{"formula": "BaSr3Pt4Ni4", "sg": "Pmm2", "xc": "GGA-PBEsol", "speed of sound (longitudinal, polycrystalline) [km s⁻¹]": 3.943, "transverse acoustic velocity v_T in polycrystalline form [km s⁻¹]": 2.017, "Debye characteristic temperature from elastic data [K]": 256.5}
{"formula": "AlAgCu4", "sg": "F-43m", "xc": "PET-OMAD-S (machine-learned potential)", "speed of sound (longitudinal, polycrystalline) [km s⁻¹]": 4.732, "transverse acoustic velocity v_T in polycrystalline form [km s⁻¹]": 2.200, "Debye characteristic temperature from elastic data [K]": 313.6}
{"formula": "CoCuAl2", "sg": "Fm-3m, #225", "xc": "PET-OMat-S (machine-learned potential)", "speed of sound (longitudinal, polycrystalline) [km s⁻¹]": 6.195, "transverse acoustic velocity v_T in polycrystalline form [km s⁻¹]": 3.221, "Debye characteristic temperature from elastic data [K]": 463.6}
{"formula": "ZrPdTe4", "sg": "P-3m1, #164", "xc": "GGA-PBEsol", "speed of sound (longitudinal, polycrystalline) [km s⁻¹]": 3.229, "transverse acoustic velocity v_T in polycrystalline form [km s⁻¹]": 1.858, "Debye characteristic temperature from elastic data [K]": 205.9}
{"formula": "MgGePN", "sg": "I2_12_12_1, #24", "xc": "r²SCAN", "speed of sound (longitudinal, polycrystalline) [km s⁻¹]": 6.640, "transverse acoustic velocity v_T in polycrystalline form [km s⁻¹]": 3.693, "Debye characteristic temperature from elastic data [K]": 484.9}
{"formula": "MgTiCu4", "sg": "F-43m, #216", "xc": "PET-MAD-S 1.6 (machine-learned potential)", "speed of sound (longitudinal, polycrystalline) [km s⁻¹]": 5.359, "transverse acoustic velocity v_T in polycrystalline form [km s⁻¹]": 2.859, "Debye characteristic temperature from elastic data [K]": 399.7}
{"formula": "NaTlSeS2", "sg": "Cc, #9", "xc": "r²SCAN", "speed of sound (longitudinal, polycrystalline) [km s⁻¹]": 2.628, "transverse acoustic velocity v_T in polycrystalline form [km s⁻¹]": 1.401, "Debye characteristic temperature from elastic data [K]": 154.4}
{"formula": "LiCaIrH6", "sg": "F-43m", "xc": "MACE-MPA-0 (machine-learned potential)", "speed of sound (longitudinal, polycrystalline) [km s⁻¹]": 4.203, "transverse acoustic velocity v_T in polycrystalline form [km s⁻¹]": 2.417, "Debye characteristic temperature from elastic data [K]": 374.8}
{"formula": "YLu3Zn2In2", "sg": "P-4m2, #115", "xc": "GGA-PBEsol", "speed of sound (longitudinal, polycrystalline) [km s⁻¹]": 3.625, "transverse acoustic velocity v_T in polycrystalline form [km s⁻¹]": 1.983, "Debye characteristic temperature from elastic data [K]": 232.9}
{"formula": "KRb2Cu3AsP", "sg": "R3m", "xc": "GGA-PBEsol", "speed of sound (longitudinal, polycrystalline) [km s⁻¹]": 2.981, "transverse acoustic velocity v_T in polycrystalline form [km s⁻¹]": 1.446, "Debye characteristic temperature from elastic data [K]": 165.4}
{"formula": "Ta4CN", "sg": "C2/m, #12", "xc": "GGA-PBEsol", "speed of sound (longitudinal, polycrystalline) [km s⁻¹]": 5.523, "transverse acoustic velocity v_T in polycrystalline form [km s⁻¹]": 3.048, "Debye characteristic temperature from elastic data [K]": 425.8}
{"formula": "antifluorite Na2Se", "xc": "PET-OMAD-S (machine-learned potential)", "speed of sound (longitudinal, polycrystalline) [km s⁻¹]": 3.963, "transverse acoustic velocity v_T in polycrystalline form [km s⁻¹]": 2.282, "Debye characteristic temperature from elastic data [K]": 254.7}
{"formula": "SnGe4Se6", "sg": "C2/m, #12", "xc": "GGA-PBEsol", "speed of sound (longitudinal, polycrystalline) [km s⁻¹]": 3.683, "transverse acoustic velocity v_T in polycrystalline form [km s⁻¹]": 2.107, "Debye characteristic temperature from elastic data [K]": 245.3}
{"formula": "CaMg3C6", "sg": "Pm, #6", "xc": "GGA-PBEsol", "speed of sound (longitudinal, polycrystalline) [km s⁻¹]": 7.361, "transverse acoustic velocity v_T in polycrystalline form [km s⁻¹]": 3.600, "Debye characteristic temperature from elastic data [K]": 505.6}
{"formula": "NiLa3O", "sg": "Pm-3m, #221", "xc": "SevenNet-l3i5 (machine-learned potential)", "speed of sound (longitudinal, polycrystalline) [km s⁻¹]": 3.179, "transverse acoustic velocity v_T in polycrystalline form [km s⁻¹]": 1.437, "Debye characteristic temperature from elastic data [K]": 163.3}
{"formula": "LiNbPtCd", "sg": "F-43m, #216", "xc": "PET-OMat-S (machine-learned potential)", "speed of sound (longitudinal, polycrystalline) [km s⁻¹]": 4.499, "transverse acoustic velocity v_T in polycrystalline form [km s⁻¹]": 2.312, "Debye characteristic temperature from elastic data [K]": 303.5}